orthorhombic (Pca2_1) Hf0.5Zr0.5O2(001) ferroelectric capacitor with Ti-terminated TiN(111) electrodes at zero bias, 8 cation planes thick, ordered alloy, rock-salt TiN strained to fit the film, single domain, polarization counted from cubic fluorite, with Sn in place of all the outermost cations at its top interface, polarized toward the top interface; PBEsol with a finer k-mesh on r²SCAN+rVV10 geometries (remark: the same calculation in HSE06 missed its lab check; an interface reacted); electron barrier height for polarization directed away from the interface: 0.83 eV; n-type Schottky barrier with polarisation pointing towards the interface: 1.59 eV; hole barrier height for polarization directed away from the interface: 3.25 eV; hole barrier height for polarization directed toward the interface: 2.49 eV
Pt(111)/Pca2_1-Hf0.5Zr0.5O2(111)/Pt(111) junction in short circuit, 6 cation planes thick, ordered alloy, fcc Pt strained to fit the film, abrupt single-domain model, polarization counted from cubic fluorite, with Al in place of all the outermost cations and 1/2 O removed for each outermost cation at its top interface, polarized toward the top interface; TASK on r²SCAN+rVV10 geometries (remark: the same calculation in HSE06 missed its lab check; an electrode reconstructed); electron barrier height for polarization directed away from the interface: 2.91 eV; n-type Schottky barrier with polarisation pointing towards the interface: 3.43 eV; hole barrier height for polarization directed away from the interface: 2.42 eV; hole barrier height for polarization directed toward the interface: 1.91 eV
short-circuited TaC(111)/ZnO(0001)/TaC(111) capacitor with a wurtzite film and Ta-terminated electrodes, 8 cation layers thick, rock-salt TaC strained to match the film, single domain; r²SCAN+rVV10 (remark: the same calculation in HSE06 missed its lab check; an interface reacted; sensitive to the k-mesh; carriers spilled into the film in r2SCAN+rVV10, so barriers and fields reflect a pinned band edge, not the interface); electron barrier height for polarization directed away from the interface: -1.05 eV; n-type Schottky barrier with polarisation pointing towards the interface: 0.02 eV; hole barrier height for polarization directed away from the interface: 2.23 eV; hole barrier height for polarization directed toward the interface: 1.17 eV
a shorted capacitor of polar (Pca21) Hf0.5Zr0.5O2 (111) between Rh(111) electrodes, 6 cation planes thick, ordered alloy, fcc Rh strained to fit the film, abrupt single-domain model, polarization counted from cubic fluorite, with 1/2 O added for each outermost cation at its top interface, polarized away from the top interface; r²SCAN+rVV10 (remark: the same calculation in HSE06 missed its lab check); electron barrier height for polarization directed away from the interface: 2.65 eV; n-type Schottky barrier with polarisation pointing towards the interface: 2.22 eV; hole barrier height for polarization directed away from the interface: 1.91 eV; hole barrier height for polarization directed toward the interface: 2.34 eV
ferroelectric Pca2_1 ZrO2(001) film sandwiched between W(110) electrodes under short-circuit conditions, 8 cation planes thick, bcc W strained to fit the film, abrupt single-domain model, polarization counted from cubic fluorite, with 1/2 F added for each outermost cation at its top interface, polarized away from the top interface; TASK on r²SCAN+rVV10 geometries (remark: the same calculation in HSE06 missed its lab check); electron barrier height for polarization directed away from the interface: 1.57 eV; n-type Schottky barrier with polarisation pointing towards the interface: 2.23 eV; hole barrier height for polarization directed away from the interface: 3.55 eV; hole barrier height for polarization directed toward the interface: 2.90 eV
monoclinic-phase (P21/c) Hf0.5Zr0.5O2 (001) capacitor with shorted O-terminated IrO2(100) top and bottom electrodes, 8 cation planes thick, ordered alloy, clamped to the polar phase's lattice, twofold axis a along the polar phase's long axis, rutile IrO2 strained to fit the film, abrupt single-domain model; LDA on r²SCAN+rVV10 geometries (remark: the same calculation in HSE06 missed its lab check); average electron Schottky barrier of the top and bottom interfaces: 1.98 eV; mean VBO of the two electrode interfaces (EF − EV): 1.75 eV
orthorhombic (Pca2_1) Hf0.5Zr0.5O2(001) ferroelectric capacitor with Zr-terminated ZrB2(0001) electrodes at zero bias, film thickness 8 cation planes, chemically ordered alloy, AlB2-structured ZrB2 strained in-plane to match the film, atomically sharp interfaces, single-domain state, P measured from cubic fluorite; PBEsol on r²SCAN+rVV10 geometries (remark: the same calculation in HSE06 missed its lab check; the film became distorted at an interface); electron barrier height for polarization directed away from the interface: 0.88 eV; n-type Schottky barrier with polarisation pointing towards the interface: 0.24 eV
a shorted capacitor of tetragonal (P4mm) PbZr0.5Ti0.5O3 (001) between Ir(001) electrodes, 16 cation planes thick, ending in (Zr,Ti)O2 below and PbO above, ordered alloy, fcc Ir strained to fit the film, abrupt single-domain model, polarized toward the top interface; TASK on r²SCAN+rVV10 geometries (remark: the same calculation in HSE06 missed its lab check); electron barrier height for polarization directed away from the interface: 1.50 eV; n-type Schottky barrier with polarisation pointing towards the interface: 1.68 eV; hole barrier height for polarization directed away from the interface: 1.90 eV; hole barrier height for polarization directed toward the interface: 1.72 eV
short-circuited capacitor of tetragonal P42/nmc HfO2(100) with N-terminated TiN(111) electrodes, film of 8 cation layers held to the polar phase's cell, pseudocubic indexing, 4-fold axis in-plane and aligned with the polar phase's long axis, rock-salt (B1) TiN in-plane strained to the film, abrupt, single domain; r²SCAN+rVV10 (remark: the same calculation in HSE06 missed its lab check; an electrode reconstructed); average electron Schottky barrier of the top and bottom interfaces: 1.88 eV; mean VBO of the two electrode interfaces (EF − EV): 3.24 eV
Au(001) top electrode / P4mm PbTiO3(001) / SrO-terminated SrRuO3(001) bottom electrode stack under short-circuit conditions, film 17 cation planes thick, TiO2-terminated, cubic perovskite SrRuO3 and fcc Au both strained to fit the film, abrupt interfaces and a single domain, polarized downward, reached by spontaneous polarization reversal from up; PBEsol with a finer k-mesh on r²SCAN+rVV10 geometries (remark: the same calculation in HSE06 missed its lab check; the top electrode is strained by up to 5.7%; sensitive to the k-mesh; carriers spilled into the film in r2SCAN+rVV10, so barriers and fields reflect a pinned band edge, not the interface); electron barrier height for polarization directed away from the interface: 0.90 eV; n-type Schottky barrier with polarisation pointing towards the interface: -0.22 eV; hole barrier height for polarization directed away from the interface: 0.72 eV; hole barrier height for polarization directed toward the interface: 1.84 eV
short-circuited TaN(111)/Al0.86Sc0.14N(0001)/TaN(111) capacitor with a wurtzite film and N-terminated electrodes, 8 cation layers, ordered alloy whose minority cations form zigzag chains, rocksalt TaN pseudomorphic to the film, single ferroelectric domain, abrupt junctions; LDA on r²SCAN+rVV10 geometries (remark: the same calculation in HSE06 missed its lab check; an electrode reconstructed); electron barrier height for polarization directed away from the interface: 2.06 eV; n-type Schottky barrier with polarisation pointing towards the interface: 1.99 eV; hole barrier height for polarization directed away from the interface: 1.24 eV; hole barrier height for polarization directed toward the interface: 1.32 eV
a shorted capacitor of polar (Pca21) Hf0.5Zr0.5O2 (111) between Ru(0001) electrodes, 6 cation planes thick, ordered alloy, hcp Ru strained to fit the film, abrupt single-domain model, polarization counted from cubic fluorite, with Al in place of the metal of the electrode's first plane at its top interface, polarized toward the top interface; LDA on r²SCAN+rVV10 geometries (remark: the same calculation in HSE06 missed its lab check); electron barrier height for polarization directed away from the interface: 1.40 eV; n-type Schottky barrier with polarisation pointing towards the interface: 1.07 eV; hole barrier height for polarization directed away from the interface: 2.55 eV; hole barrier height for polarization directed toward the interface: 2.89 eV
tetragonal PbZr0.5Ti0.5O3(001) thin film (space group P4mm) with vanadium (001) top and bottom electrodes shorted together, 16 cation planes thick, ending in (Zr,Ti)O2 below and PbO above, ordered alloy, bcc V strained to fit the film, single domain, polarized toward the top interface; spin-polarized r²SCAN+rVV10 on geometries relaxed without spin (remark: the same calculation in HSE06 missed its lab check; the electrode is strained by up to 5.3%; a band edge is near the Fermi level in r2SCAN+rVV10, so carriers may spill into the film); electron barrier height for polarization directed away from the interface: 0.20 eV; n-type Schottky barrier with polarisation pointing towards the interface: 0.59 eV; hole barrier height for polarization directed away from the interface: 2.60 eV; hole barrier height for polarization directed toward the interface: 2.21 eV
Ru(0001)/w-AlN(0001)/Ru(0001) junction in short circuit, 8 cation planes thick, hcp Ru strained to fit the film, abrupt single-domain model, with 1/3 N added for each outermost cation at its top interface, polarized toward the top interface; RPBE on r²SCAN+rVV10 geometries (remark: the same calculation in HSE06 missed its lab check); electron barrier height for polarization directed away from the interface: 2.67 eV; n-type Schottky barrier with polarisation pointing towards the interface: 2.59 eV; hole barrier height for polarization directed away from the interface: 1.67 eV; hole barrier height for polarization directed toward the interface: 1.75 eV
short-circuited ZrN(111)/ZnO(0001)/ZrN(111) capacitor with a wurtzite film and Zr-terminated electrodes, 8 cation layers thick, rock-salt ZrN strained to match the film, single domain; LDA on r²SCAN+rVV10 geometries (remark: the same calculation in HSE06 missed its lab check; an interface reacted; sensitive to the k-mesh; a band edge is near the Fermi level in r2SCAN+rVV10, so carriers may spill into the film); electron barrier height for polarization directed away from the interface: -0.40 eV; n-type Schottky barrier with polarisation pointing towards the interface: -0.41 eV; hole barrier height for polarization directed away from the interface: 1.16 eV; hole barrier height for polarization directed toward the interface: 1.17 eV
short-circuited metal-insulator-metal stack (metal: Au(111), insulator: wurtzite Ga0.67Sc0.33N(0001)), sharp-interface monodomain model, 8 cation planes, ordered supercell with zigzag minority-cation chains, Au (fcc, Fm-3m) strained to the film's in-plane cell; LDA on r²SCAN+rVV10 geometries (remark: the same calculation in HSE06 missed its lab check); electron barrier height for polarization directed away from the interface: 2.07 eV; n-type Schottky barrier with polarisation pointing towards the interface: 1.57 eV; hole barrier height for polarization directed away from the interface: 0.99 eV; hole barrier height for polarization directed toward the interface: 1.49 eV
a shorted capacitor of wurtzite Al0.67Sc0.33N (0001) on Mo(110) and under Al(111), 8 cation planes thick, ordered alloy with zigzag chains of the rarer cation, bcc Mo and fcc Al strained to fit the film, abrupt single-domain model, polarized away from the top interface; PBEsol with a finer k-mesh on r²SCAN+rVV10 geometries (remark: the same calculation in HSE06 missed its lab check; an electrode reconstructed); electron barrier height for polarization directed away from the interface: 0.78 eV; n-type Schottky barrier with polarisation pointing towards the interface: 1.20 eV; hole barrier height for polarization directed away from the interface: 2.14 eV; hole barrier height for polarization directed toward the interface: 1.72 eV
a shorted capacitor of wurtzite AlN (0001) between Nb(111) electrodes, 8 cation planes thick, bcc Nb strained to fit the film, abrupt single-domain model; PBEsol with a finer k-mesh on r²SCAN+rVV10 geometries (remark: the same calculation in HSE06 missed its lab check; an electrode reconstructed); electron barrier height for polarization directed away from the interface: 2.02 eV; n-type Schottky barrier with polarisation pointing towards the interface: 2.21 eV; hole barrier height for polarization directed away from the interface: 2.20 eV; hole barrier height for polarization directed toward the interface: 2.01 eV
zero-bias (short-circuit) FE-Hf0.5Zr0.5O2(001) (Pca2_1) capacitor with two SrO-terminated SrVO3(001) contacts, 8 cation planes thick, ordered alloy, cubic perovskite SrVO3 strained to fit the film, abrupt single-domain model, polarization counted from cubic fluorite; self-consistent HSE06 on r²SCAN+rVV10 geometries (remark: the same calculation in HSE06 missed its lab check; the electrode is strained by up to 6.8%; sensitive to spin; a hybrid is unreliable in the metal); electron barrier height for polarization directed away from the interface: 1.75 eV; n-type Schottky barrier with polarisation pointing towards the interface: 2.67 eV; hole barrier height for polarization directed away from the interface: 4.02 eV; hole barrier height for polarization directed toward the interface: 3.11 eV
tetragonal BaTiO3(001) thin film (space group P4mm) with rhodium (001) top and bottom electrodes shorted together, t = 17 cation planes, BaO termination, face-centred cubic Rh electrodes at the film's in-plane lattice constant, abrupt monodomain slab; PBEsol in Quantum ESPRESSO on r²SCAN+rVV10 geometries (remark: the same calculation in HSE06 missed its lab check; a band edge may be pinned at the Fermi level); electron barrier height for polarization directed away from the interface: 0.23 eV; n-type Schottky barrier with polarisation pointing towards the interface: 0.61 eV; hole barrier height for polarization directed away from the interface: 1.60 eV; hole barrier height for polarization directed toward the interface: 1.22 eV
short-circuited metal-insulator-metal stack (metal: Ta(111), insulator: wurtzite Al0.86B0.14N(0001)), film of 8 cation monolayers, minority cations ordered in zigzag chains, bcc Ta strained in-plane to the film, single-domain; RPBE on r²SCAN+rVV10 geometries (remark: the same calculation in HSE06 missed its lab check; an electrode reconstructed; an interface reacted); electron barrier height for polarization directed away from the interface: 1.96 eV; n-type Schottky barrier with polarisation pointing towards the interface: 1.62 eV; hole barrier height for polarization directed away from the interface: 2.55 eV; hole barrier height for polarization directed toward the interface: 2.88 eV
ferroelectric Pca2_1 ZrO2(001) film sandwiched between Mo(110) electrodes under short-circuit conditions, 8 cation planes thick, bcc Mo strained to fit the film, abrupt single-domain model, polarization counted from cubic fluorite, with 1/2 F added for each outermost cation at its top interface, polarized toward the top interface; PBEsol on r²SCAN+rVV10 geometries (remark: the same calculation in HSE06 missed its lab check); electron barrier height for polarization directed away from the interface: 1.18 eV; n-type Schottky barrier with polarisation pointing towards the interface: 1.31 eV; hole barrier height for polarization directed away from the interface: 2.66 eV; hole barrier height for polarization directed toward the interface: 2.52 eV
a shorted capacitor of tetragonal (P4mm) PbZr0.5Ti0.5O3 (001) between TiN(001) electrodes, 17 cation planes thick, ending in PbO, ordered alloy, rock-salt TiN strained to fit the film, abrupt single-domain model; PBEsol on r²SCAN+rVV10 geometries (remark: the same calculation in HSE06 missed its lab check; the electrode is strained by up to 5.5%; sensitive to spin; a band edge is near the Fermi level in r2SCAN+rVV10, so carriers may spill into the film; electrons in the film probably pin an interface's barrier); electron barrier height for polarization directed away from the interface: 0.02 eV; n-type Schottky barrier with polarisation pointing towards the interface: 0.46 eV; hole barrier height for polarization directed away from the interface: 2.36 eV; hole barrier height for polarization directed toward the interface: 1.93 eV
short-circuited TiN(111)/Al0.67Sc0.33N(0001)/TiN(111) capacitor with a wurtzite film and Ti-terminated electrodes, 8 cation planes thick, ordered alloy with zigzag chains of the rarer cation, rock-salt TiN strained to fit the film, single domain, with Si in place of all the outermost cations at its top interface, polarized toward the top interface; PBEsol on r²SCAN+rVV10 geometries (remark: the same calculation in HSE06 missed its lab check; the electrode is strained by up to 5.6%); electron barrier height for polarization directed away from the interface: 0.49 eV; n-type Schottky barrier with polarisation pointing towards the interface: 1.59 eV; hole barrier height for polarization directed away from the interface: 2.34 eV; hole barrier height for polarization directed toward the interface: 1.24 eV
short-circuited HfN(111)/ZnO(0001)/HfN(111) capacitor with a wurtzite film and N-terminated electrodes, single-domain slab with 8 cation planes, HfN in the NaCl structure strained to fit it, atomically abrupt interfaces; PBEsol with a finer k-mesh on r²SCAN+rVV10 geometries (remark: the same calculation in HSE06 missed its lab check; an electrode reconstructed; sensitive to the k-mesh; carriers spilled into the film in r2SCAN+rVV10, so barriers and fields reflect a pinned band edge, not the interface); electron barrier height for polarization directed away from the interface: -1.44 eV; n-type Schottky barrier with polarisation pointing towards the interface: -0.21 eV; hole barrier height for polarization directed away from the interface: 2.15 eV; hole barrier height for polarization directed toward the interface: 0.91 eV
short-circuited metal-insulator-metal stack (metal: Ta(110), insulator: wurtzite ZnO(0001)), 8 cation layers, body-centred cubic Ta strained to fit the film, single domain; HSE06 band edges on the r²SCAN+rVV10 line-up (remark: this method missed its lab check; an electrode reconstructed; an interface reacted; a band edge is near the Fermi level in r2SCAN+rVV10, so carriers may spill into the film); electron barrier height for polarization directed away from the interface: -0.51 eV; n-type Schottky barrier with polarisation pointing towards the interface: 0.13 eV; hole barrier height for polarization directed away from the interface: 3.05 eV; hole barrier height for polarization directed toward the interface: 2.42 eV
tetragonal PbZr0.5Ti0.5O3(001) thin film (space group P4mm) with chromium (001) top and bottom electrodes shorted together, 17 cation planes thick, ending in PbO, ordered alloy, bcc Cr strained to fit the film, abrupt single-domain model; RPBE on r²SCAN+rVV10 geometries (remark: the same calculation in HSE06 missed its lab check; sensitive to spin; a band edge is near the Fermi level in r2SCAN+rVV10, so carriers may spill into the film; electrons in the film probably pin an interface's barrier); electron barrier height for polarization directed away from the interface: 0.12 eV; n-type Schottky barrier with polarisation pointing towards the interface: 0.23 eV; hole barrier height for polarization directed away from the interface: 2.37 eV; hole barrier height for polarization directed toward the interface: 2.26 eV
orthorhombic (Pca2_1) ZrO2(001) ferroelectric capacitor with N-terminated ZrN(111) electrodes at zero bias, 8 cation planes thick, rock-salt ZrN strained to fit the film, single domain, polarization counted from cubic fluorite; LDA on r²SCAN+rVV10 geometries (remark: the same calculation in HSE06 missed its lab check; the electrode is strained by up to 6.2%; an electrode reconstructed; an interface reacted); electron barrier height for polarization directed away from the interface: 1.84 eV; n-type Schottky barrier with polarisation pointing towards the interface: 1.25 eV; hole barrier height for polarization directed away from the interface: 2.03 eV; hole barrier height for polarization directed toward the interface: 2.61 eV
short-circuited metal-insulator-metal stack (metal: Pt(111), insulator: wurtzite Al0.67Sc0.33N(0001)), 8 cation planes thick, ordered alloy with zigzag chains of the rarer cation, fcc Pt strained to fit the film, abrupt single-domain model, with Sc in place of all the outermost cations at its top interface, polarized toward the top interface; LDA on r²SCAN+rVV10 geometries (remark: the same calculation in HSE06 missed its lab check; a band edge may be pinned at the Fermi level); electron barrier height for polarization directed away from the interface: 1.60 eV; n-type Schottky barrier with polarisation pointing towards the interface: 2.59 eV; hole barrier height for polarization directed away from the interface: 1.27 eV; hole barrier height for polarization directed toward the interface: 0.28 eV
tetragonal PbZr0.5Ti0.5O3(001) thin film (space group P4mm) with palladium (001) top and bottom electrodes shorted together, thickness 17 cation planes, (Zr,Ti)O2 terminal planes, ordered Zr/Ti alloy, electrode fcc Pd matched to the film lattice, ideal abrupt monodomain model; RPBE on r²SCAN+rVV10 geometries (remark: the same calculation in HSE06 missed its lab check; sensitive to spin); electron barrier height for polarization directed away from the interface: 1.52 eV; n-type Schottky barrier with polarisation pointing towards the interface: 0.40 eV; hole barrier height for polarization directed away from the interface: 0.99 eV; hole barrier height for polarization directed toward the interface: 2.10 eV
ferroelectric Pca2_1 Hf0.5Zr0.5O2(001) film sandwiched between Mo(110) electrodes under short-circuit conditions, 8-cation-plane ordered-alloy film, bcc Mo electrodes strained to the film's in-plane lattice, abrupt monodomain model, P referenced to cubic fluorite, top electrode's interfacial plane replaced by Ru, polarization directed away from the top interface; RPBE on r²SCAN+rVV10 geometries (remark: the same calculation in HSE06 missed its lab check); electron barrier height for polarization directed away from the interface: 1.67 eV; n-type Schottky barrier with polarisation pointing towards the interface: 1.32 eV; hole barrier height for polarization directed away from the interface: 2.47 eV; hole barrier height for polarization directed toward the interface: 2.82 eV
Pca2_1 Hf0.5Zr0.5O2(001) ferroelectric capacitor with TaC(110) top and bottom electrodes in short circuit, film thickness 8 cation planes, ordered cation arrangement, misfit strain taken up by rock-salt TaC, sharp interfaces, no domain walls, P measured from cubic fluorite; LDA on r²SCAN+rVV10 geometries (remark: the same calculation in HSE06 missed its lab check); electron barrier height for polarization directed away from the interface: 1.76 eV; n-type Schottky barrier with polarisation pointing towards the interface: 0.63 eV; hole barrier height for polarization directed away from the interface: 2.19 eV; hole barrier height for polarization directed toward the interface: 3.32 eV